Computed values

- electron-induced loss of a singly charged hydrogen cation from gas-phase SnH(OH)2 leaving neutral Sn(OH)2 and 2 free electrons: CCSD(T)//ωB97X-D3(BJ) (remark: not checked against measurements) thermochemical reaction threshold ΔE(0 K) 14.47 eV
- electron-induced loss of a singly charged hydrogen cation from gas-phase AlH2(SiH3) leaving neutral AlH(SiH3) and 2 free electrons: r²SCAN-D4//ωB97X-D3(BJ) (remark: not checked against measurements) thermochemical reaction threshold ΔE(0 K) 16.93 eV
- Fe(CO)2⁻ formation through loss of neutral CO in DEA to gaseous Fe(CO)3: B2GP-PLYP-D3(BJ)//ωB97X-D3(BJ) (remark: not checked against measurements; spin-contaminated; a ground state's spin is unsure) thermochemical reaction threshold ΔE(0 K) 1.19 eV
- reaction MoOClBr(g) + e⁻ → MoClBr(g) + O⁻(g): PBE0-D3(BJ)//ωB97X-D3(BJ) (remark: not checked against measurements) thermochemical reaction threshold ΔE(0 K) 5.06 eV
- gas-phase dipolar dissociation e⁻ + Mo(CO)2(NH3) → Mo(CO)(NH3)⁻ + CO⁺ + e⁻: ωB97M-V//ωB97X-D3(BJ) (remark: not checked against measurements; the double hybrid and the other functionals disagree; a ground state's spin is unsure; spin-contaminated) thermochemical reaction threshold ΔE(0 K) 15.35 eV
- gas-phase dissociative electron attachment e⁻ + MgCp(SMe) → MgCp + SMe⁻: r²SCAN-D4//ωB97X-D3(BJ) (remark: not checked against measurements) thermochemical reaction threshold ΔE(0 K) 1.41 eV
- gas-phase ion-pair formation e⁻ + GaMe(iPr) → Ga(iPr)⁺ + CH3⁻ + e⁻: r²SCAN-D4//ωB97X-D3(BJ) (remark: not checked against measurements) thermochemical reaction threshold ΔE(0 K) 8.51 eV
- the gas-phase dissociative electron attachment e⁻ + CuCl(CNMe) → CuCl + CNMe⁻ (as loosely held pieces), CNMe: methyl isocyanide: ωB97M-V//ωB97X-D3(BJ) (remark: not checked against measurements) thermochemical reaction threshold ΔE(0 K) 2.36 eV
- gas-phase dissociative ionization e⁻ + AsCl2(NHtBu) → AsCl(NHtBu) + Cl⁺ + 2 e⁻: r²SCAN-D4//ωB97X-D3(BJ) (remark: not checked against measurements) thermochemical reaction threshold ΔE(0 K) 16.36 eV
- gas-phase ion-pair formation e⁻ + AlH(SMe) → AlH⁺ + SMe⁻ + e⁻: r²SCAN-D4//ωB97X-D3(BJ) (remark: not checked against measurements) thermochemical reaction threshold ΔE(0 K) 8.97 eV
- gas-phase dissociative ionization e⁻ + Al(acac)2 → Al(acac) + acac⁺ (rearranged) + 2 e⁻, acac: acetylacetonato: ωB97M-V//ωB97X-D3(BJ) (remark: not checked against measurements) thermochemical reaction threshold ΔE(0 K) 12.89 eV
- gas-phase dissociative electron attachment e⁻ + ZnMe2(PH3) → ZnMe(PH3)⁻ (as loosely held pieces) + CH3: r²SCAN-D4//ωB97X-D3(BJ) (remark: not checked against measurements) thermochemical reaction threshold ΔE(0 K) 2.15 eV
- ion-pair dissociation of gaseous CrO into Cr⁺ and O⁻ by electron impact: r²SCAN-D4//ωB97X-D3(BJ) (remark: not checked against measurements) thermochemical reaction threshold ΔE(0 K) 10.55 eV
- gas-phase dissociative electron attachment e⁻ + BMe(OiPr) → BMe + OiPr⁻: r²SCAN-D4//ωB97X-D3(BJ) (remark: not checked against measurements) thermochemical reaction threshold ΔE(0 K) 3.29 eV
- reaction GeCl3(O2CH)(g) + e⁻ → GeCl2(O2CH)(g) + Cl⁻(g): B2GP-PLYP-D3(BJ)//ωB97X-D3(BJ) (remark: not checked against measurements) thermochemical reaction threshold ΔE(0 K) 0.27 eV
- electron-impact fragmentation of GeH2Cl gas into the cation GeHCl⁺ and the atomic anion H⁻: CCSD(T)//ωB97X-D3(BJ) (remark: not checked against measurements) thermochemical reaction threshold ΔE(0 K) 10.62 eV
- gas-phase ion-pair formation e⁻ + SiBr(OMe) → Si(OMe)⁺ + Br⁻ + e⁻: CCSD(T)//ωB97X-D3(BJ) (remark: not checked against measurements) thermochemical reaction threshold ΔE(0 K) 6.85 eV
- gas-phase dissociative electron attachment e⁻ + Ru(allyl)(cod) → Ru(allyl)⁻ + cod, cod: 1,5-cyclooctadiene: r²SCAN-D4//ωB97X-D3(BJ) (remark: not checked against measurements; a ground state's spin is unsure; lacks the spin-orbit correction) thermochemical reaction threshold ΔE(0 K) 2.90 eV
- the gas-phase dissociative electron attachment e⁻ + TiCl3(OAc) → TiCl2(OAc) + Cl⁻: PBE0-D3(BJ)//ωB97X-D3(BJ) (remark: not checked against measurements) thermochemical reaction threshold ΔE(0 K) -0.30 eV
- the gas-phase ion-pair formation e⁻ + TeF4 → TeF3⁺ + F⁻ + e⁻: CCSD(T)//ωB97X-D3(BJ) (remark: not checked against measurements) thermochemical reaction threshold ΔE(0 K) 9.49 eV
- electron-attachment-induced fragmentation of vapor-phase ClO2F into ClOF⁻ and neutral O: B2GP-PLYP-D3(BJ)//ωB97X-D3(BJ) (remark: not checked against measurements) thermochemical reaction threshold ΔE(0 K) -0.04 eV
- SiH3⁻ + B DEA channel of gaseous B(SiH3): PBE0-D3(BJ)//ωB97X-D3(BJ) (remark: not checked against measurements; a structure keeps a stray imaginary mode) thermochemical reaction threshold ΔE(0 K) 1.15 eV
- the gas-phase dissociative electron attachment e⁻ + ZrF3(OH) → ZrF2(OH)⁻ + F: B2GP-PLYP-D3(BJ)//ωB97X-D3(BJ) (remark: not checked against measurements) thermochemical reaction threshold ΔE(0 K) 5.96 eV
- electron-induced loss of a singly charged iodine cation from gas-phase CoOI leaving neutral CoO and 2 free electrons: B2GP-PLYP-D3(BJ)//ωB97X-D3(BJ) (remark: not checked against measurements; includes a large, rough spin-orbit shift; spin-contaminated) thermochemical reaction threshold ΔE(0 K) 13.79 eV